r²SCAN run on zircon (ZrSiO4), N incorporated on the O sublattice next to P incorporated on the Si sublattice (NO–PSi), charge +1, Cs symmetry, atom: the defect's N, with 1 P, 2 Zr and 4 O as neighbours finished: Einstein wavenumber ν̃_E in the stiffest direction with the remaining atoms held fixed = 912 cm-1, ν̃_E (intermediate-stiffness axis, all other atoms fixed) = 465 cm-1, Einstein-oscillator wavenumber ν̃_E for one atom vibrating along its axis of smallest force constant in an otherwise rigid lattice = 363 cm-1
r²SCAN-D4/SMD//B3LYP-D4 run on aq. H2SO5 oxidation of Si(GeH3)2(OH)-GeH3 (Si-Ge bond, SiGe cluster model), nonconcerted oxidation, 3 additional explicit H₂O, 1 M preformed etchant complex (remark: this method missed its lab check; ωB97M-V's barriers for Ge and SiGe are far above those from measured etch rates) finished: largest free energy barrier at 25 °C measured from the reactants or any preceding minimum = 78.5 kJ/mol, log10 of the pseudo-first-order Eyring rate constant per bond in s⁻¹ at 25 °C and 1 mol/L preassociated etchant = -1.0
HSE06 on r²SCAN+rVV10 geometries run on layered hexagonal (held flat) AlN with Mg on 25% of the cation sites and Hf on 25% of the cation sites, with the dopants filling whole columns along c, stress-free, Al24Mg12Hf12N48 cell (remark: this method missed its lab check) finished: calculated electronic band gap (counting any defect levels) = 2.97 eV
r²SCAN run on amorphous 1:3:6 indium-gallium-zinc oxide, O atom (bonded to 1 Ga and 2 Zn; 3.77 Å from the defect) at an O vacancy holding one H (charge +1; as H on metal; the missing O was bonded to 4 Zn; nearest metals Zn at 2.0 Å, Zn at 2.0 Å, Zn at 2.9 Å, Zn at 2.9 Å and Zn at 3.3 Å) (remark: such values missed their lab check; a learned potential made the glass) finished: C_Q(¹⁷O) = 5.04 MHz, electric field gradient asymmetry parameter = 0.51
RPBE on r²SCAN+rVV10 geometries run on ferroelectric Pca2_1 HfO2(001) film sandwiched between Mo(110) electrodes under short-circuit conditions, 8 cation planes thick, bcc Mo strained to fit the film, abrupt single-domain model, polarization counted from cubic fluorite, with 1/2 O added for each outermost cation at its top interface, polarized toward the top interface (remark: not checked against measurements; includes any change in the interface's reconstruction) finished: uncorrected oxygen incorporation energy at the stoichiometric interface with respect to O2 at 0 K = -3.55 eV per O added
PBEsol with a finer k-mesh on r²SCAN+rVV10 geometries run on a shorted capacitor of polar (Pca21) ZrO2 (111) between Ru(0001) electrodes, 6 cation planes thick, hcp Ru strained to fit the film, abrupt single-domain model, polarization counted from cubic fluorite, with 1/2 N added for each outermost cation at its top interface, at the top electrode (remark: the same calculation in r2SCAN+rVV10 missed its lab check; includes any change in the interface's bonding) finished: n-type SBH difference between polarization states (away from minus toward the electrode) = -0.13 eV
r²SCAN+rVV10 run on monolayer In2Se2Te in the α-In2Se3 structure with atomic sequence Se–In–Se–In–Te from bottom to top, AbBaC-stacked polar form on the polar form's lattice, the polar form being the one with its fourfold metal below (remark: not checked against measurements; rough, as the gap is nearly or fully closed) finished: energy relative to the polar form = 8.15 meV per 5-atom cell
rev-vdW-DF2//r²SCAN+rVV10 run on clean Si(001)-2×1 with −1.5% in-plane biaxial strain, neutral N atom on Si's site, cell cross-section 2.29 nm² parallel to the surface (remark: r2SCAN+rVV10 missed its lab check; includes a rearrangement of the surface) finished: energy of the atom in the outermost layer relative to the ninth layer = -2.08 eV, layer-9-to-layer-3 segregation energy, inter-row position, negative values favour segregation = 0.06 eV, segregation energy from layer 9 to layer 3 (beneath a dimer row), negative if favorable = -1.37 eV, energy change on moving the atom from the ninth to the fourth layer, between dimer rows = 0.00 eV, segregation energy to the 4th atomic layer from the 9th, under a dimer row (negative = energetically favored) = -1.28 eV, energy of the atom in the sixth layer relative to the ninth layer = -0.13 eV
r²SCAN on r²SCAN+rVV10 geometries run on α-quartz SiO2(10-10) with 7.6 vicinal silanols per nm², surface O atom (bonded to H and Si, and to Al of the adsorbate; donating an H bond to O; 0.1 Å below the adsorbate-free surface's top heavy atom) beside intact adsorbed AlCl3, coverage 0.76 per nm² finished: Bader charge on O in the ground state = -1.58 e, q_Bader(O) with the core hole (hole charge included) = -0.92 e
optB88-vdW//rev-vdW-DF2 run on reaction Me-amd* → CH3NC(CH3)NCH2* + H* on the Cu(111) surface, Me-amd: N,N'-dimethylacetamidinate (remark: the same calculation in rev-vdW-DF2 missed its lab check) finished: activation energy (Ea) relative to the adsorbed reactant state = 1.29 eV
rev-vdW-DF2 run on RuCl2(CO)3 on the (0001) surface of ruthenium precovered with 23.9 boron atoms per nm², 1.59 nm² of surface per periodic cell (remark: an adsorbed state may be short-lived; the search may have missed a lower arrangement of the layer) finished: net adsorbate charge (Bader partitioning of the electron density) = -0.56 e, Δφ on adsorption = -0.42 eV, highest-frequency harmonic mode of the adsorbate = 2071 cm-1
transition-state theory on HSE06-D3(BJ)//r²SCAN+rVV10 run on bare Si0.5Ge0.5(100) in the p(2×2) buckled-dimer reconstruction, etch step CH3F(g) → CH3 (on 1 Ge) + F (on 1 Si) (CH3F breaking its C-F bond), computational cell spanning 1.22 nm² in the surface plane (remark: not checked against measurements; one random arrangement of the alloy) finished: log base 10 of the number of barrier crossings per second per open site from the gas at 25 °C and 1 Torr = 2.0, log base 10 of the number of barrier crossings per second per open site from the gas at 250 °C and 1 Torr = 2.1, log base 10 of the number of barrier crossings per second per open site from the gas at 600 °C and 1 Torr = 2.4, log₁₀[k(25 °C)/s⁻¹] for reaction from the adsorbed complex = 7.5, log₁₀[k(250 °C)/s⁻¹] for reaction from the adsorbed complex = 9.6, log₁₀[k(600 °C)/s⁻¹] for reaction from the adsorbed complex = 10.8
PBEsol ΔSCF on r²SCAN+rVV10 geometries run on clean α-Al2O3(0001), Si atom (bonded to 3 H, and to O of the surface) of intact adsorbed SiH3Cl, at a coverage of 0.73/nm² (remark: its lab check passed, but had no case like this; partly dissociated, with a bond stretched by over 18%; at best metastable, as a reacted form is lower; a bond of the surface opens) finished: binding energy Eb of the silicon 2p3/2 level with respect to the vacuum level of the surface without adsorbates (calibrated to one measured line) = 107.38 eV
TASK run on O on N's site with added H near the interface of Al2O3 on GaN(0001), 6.2 Å inside GaN from interface 2, Al2O3/GaN on the (000-1) N face (remark: one site in one model; one charge is only metastable; the passivant doesn't stay bonded at the defect; the same calculation in HSE06 missed its lab check) finished: E(+2/+1) − EV, with EV of GaN = 3.14 eV
r²SCAN on r²SCAN+rVV10 geometries run on adsorbate-free Al(111), C atom (in CH3; bonded to 3 H, and to Al of the surface) of the adsorbed product of the step AlMe2(OiPr) → AlMe(OiPr)* + Me*, at a coverage of 0.91/nm² (remark: the product may have lower forms) finished: Bader charge on C in the ground state = -0.68 e, q_Bader(C) with the core hole (hole charge included) = -1.34 e, Bader electrons gained by the adsorbate upon core-hole creation (overestimates the charge transfer) = 0.49
rev-vdW-DF2 run on (0001) face of beta-Si3N4 carrying 6.0 NH2 sites and 6.0 NH sites per nm², band of the rock of NH2 bonded to Si (5 modes per cell) at the reacting site before the step Mo(CO)6 → Mo(CO)5* + CO, cell covering 1.5 square nanometres (remark: not checked against measurements) finished: integrated IR absorption intensity per cell, polarised along the surface normal = 7.5 km/mol
r²SCAN run on amorphous In-Zn oxide (In:Zn = 1:2), O atom (neighbours Zn at 1.98 Å (which has 4 O), Zn at 2.09 Å (4 O), In at 2.10 Å (4 O), Zn at 2.13 Å (3 O); 2.38 Å from the defect) at an O vacancy with one H 2.5 Å away (charge -1; as H on metal; the missing O was bonded to 1 In and 3 Zn; the metals nearest to the vacant site are In at 1.6 Å, Zn at 1.8 Å, Zn at 1.8 Å, Zn at 2.1 Å and In at 3.4 Å) (remark: not checked against measurements; a learned potential made the glass; it may ionize in a larger cell; metals trap two of the electrons, and in HSE06 such forms are almost never as stable as charge +1; without the cell's charged background, about 0.2 eV higher per unit of positive charge; with the core hole its sign may differ) finished: initial-state O 1s core-level binding energy shift relative to the O average in the defect-free film = 0.28 eV, initial-state ΔBE(O 1s) vs. the same atom without the defect = 0.31 eV
HSE06 (relaxed in HSE06) run on V_O+H complex in a-InSbO with In:Sb = 5:1 (remark: a learned potential made the glass; not checked against measurements; leaves out levels buried in the valence band; some of its traps are shallow in r2SCAN, and may ionise in a larger cell) finished: scatter (standard deviation) over sites of the occupied Kohn-Sham defect level, q = -1 = 0.22 eV
optB88-vdW//rev-vdW-DF2 run on SiH2I2 adsorbed on Ru/Si-terminated CsCl-type RuSi(110) precovered with 16.5 Ru per nm², 0.97 nm² of surface per periodic cell (remark: the same calculation in rev-vdW-DF2 missed its lab check on clean surfaces; the program warned about an electronic state; an adsorbed state may be short-lived; it may split as it lands; it binds differently on the clean surface) finished: adsorption energy penalty vs. the clean surface (positive = weaker binding) = 0.17 eV
HISS run on fluorine substituting for oxygen in amorphous indium gallium zinc oxide (In:Ga:Zn = 1:4:1), at an O position whose bonds measured 1.82 and 1.83 Å to Ga and 2.02 Å to Zn before the defect was introduced (remark: a learned potential made the glass; not checked against measurements; one site in one model; it settled at another place or with other bonds; includes a lasting rearrangement of the glass) finished: Fermi level, counted upwards from the conduction band minimum, at which the ion takes two electrons and parts into a neutral O vacancy and a distant ion (charge +1) = -0.06 eV
r²SCAN run on Si, substitutional Ga next to a monovacancy (GaSi–VSi), most stable geometry for each charge state finished: lowest eigenvalue of the elastic dipole tensor in charge state +1, with the Fermi level at the VBM (positive for lattice expansion) = -2.7 eV, intermediate principal double-force moment of the defect (elastic dipole, positive = expansive), charge +1, Fermi level at the top of the valence band = -2.7 eV, P1 in the +1 charge state for EF = Ev (elastic dipole principal values ordered P1 ≥ P2 ≥ P3, positive for dilatation of the crystal) = -1.5 eV
r²SCAN run on Mg on Ti's site in amorphous Ti47N33O20, mean over sites (remark: not checked against measurements; a learned potential made the glass) finished: energy of substitution with Mg and Ti chemical potentials taken from the bulk elements = 1.47 eV
DD-PBE0 on HSE06 geometries run on AlN, Sb incorporated on the N sublattice (SbN), charge +3, spin 3/2, about C3v symmetry, nucleus: N with 4 Al at 1.87 to 1.93 Å, 2.93 Å from the atom with the most spin, mean of 3 alike (remark: the ground state is unsure) finished: isotropic ¹⁴N hfcc = 6.40 MHz, dipolar hyperfine coupling T of ¹⁴N (A∥ = A_iso + 2T) = 2.41 MHz, quadrupolar coupling constant CQ for nitrogen-14 = -0.49 MHz, spin-up minus spin-down electron count in the atom's Voronoi cell = 0.138 electrons
r²SCAN run on amorphous In-Zn mixed oxide with a molar In-to-Zn ratio of 1:1, O atom (bonded to 1 In and 3 Zn; 2.77 Å from the defect) at an O vacancy (charge 0; the missing O was bonded to 1 In and 2 Zn; nearest metals In at 1.2 Å, Zn at 1.8 Å, Zn at 1.8 Å, In at 3.4 Å and Zn at 3.5 Å) (remark: such values missed their lab check; a learned potential made the glass) finished: C_Q(¹⁷O) = 1.37 MHz, electric field gradient asymmetry parameter = 0.54
HISS run on carbon vacancy close to the interface between a SiO2 overlayer and 4H-SiC(11-20), in 4H-SiC, 0.7 Å from interface 1, site coordinated by 4 Si (remark: one site in one model; the defect moves or rebonds away from this site; includes a wider rearrangement of the stack; not converged with the cell's size; the same calculation in HSE06 missed its lab check) finished: defect effective U parameter centered on charge state +1 = 0.50 eV
r²SCAN on HSE06 geometries run on GaP, P-on-Ga antisite defect (PGa), charge +1, spin 1/2, about C3v symmetry, nucleus: P with 1 P at 2.25 Å and 3 Ga at 2.39 to 2.43 Å, 3.92 Å from the atom with the most spin, mean of 3 alike (remark: the isotropic part lacks core polarization) finished: A_iso(³¹P) = 59.2 MHz, ³¹P anisotropic hyperfine coupling constant b (A∥ = a + 2b) = 17.0 MHz
PBE0-D3(BJ)/SMD//B3LYP-D4 run on peroxyacetic acid/HF oxidation of the Ge-Ge bond in Ge(GeH3)2(OH)-GeH3, a cluster model of germanium, in water, nonconcerted oxidation, 3 additional explicit H₂O, 1 M preformed etchant complex (remark: this method missed its lab check; ωB97M-V's barriers for Ge and SiGe are far above those from measured etch rates) finished: largest free energy barrier at 25 °C measured from the reactants or any preceding minimum = 90.2 kJ/mol, log10 of the pseudo-first-order Eyring rate constant per bond in s⁻¹ at 25 °C and 1 mol/L preassociated etchant = -3.0
TASK run on germanium vacancy (V_Ge) in the vicinity of the Ge(001)-GeO2 interface, distance to interface 2 = 0.1 Å, in a-GeO2, nearest neighbors 1 × Ge, 3 × O (remark: one site in one model; one charge is only metastable; the defect moves or rebonds away from this site; includes a wider rearrangement of the stack; the same calculation in HSE06 missed its lab check) finished: Et − Ev (0/-1), Ge = 2.10 eV, Et − Ev (0/-2), Ge = 1.23 eV
rev-vdW-DF2 run on solid Ni(thd)2(tmeda), molecular solid, P21/c, 4 f.u. per primitive cell finished: density = 1.159 g/cm³, unit cell dimension along the unique axis = 18.767 Å
CCSD(T)//ωB97X-D3(BJ) run on bimolecular gas-phase exchange SiH3OCH3 + BH3 → SiH4 + BH2OCH3 (remark: not checked against measurements) finished: ΔH‡(298 K) relative to separated reactants on the singlet surface = -1.3 kJ/mol
r²SCAN run on rutile TiO2 [P42/mnm], Os on Ti's site, net spin 3 μB at charge +1 and 2 μB at charge 0 (remark: depends on the cell's size; from an extrapolated curve; such values missed their lab check) finished: Franck–Condon shift dFC in charge state 0, from the geometry of charge state +1 = 0.69 eV, Huang–Rhys S of the final charge state 0 after a vertical transition at the geometry of charge state +1 = 16
binary-encounter-Bethe (BEB) theory on Hartree-Fock orbitals with an ωB97M-V threshold run on gaseous ScCp2(SiH3), name: bis(cyclopentadienyl)(silyl)scandium (remark: not checked against measurements) finished: total electron ionization cross section at 8 eV = 0.0921 Å², total electron ionization cross section at 10 eV = 1.10 Å², total electron ionization cross section at 12 eV = 3.07 Å², total electron ionization cross section at 15 eV = 6.33 Å², total electron ionization cross section at 20 eV = 12.5 Å², total electron ionization cross section at 30 eV = 21.4 Å²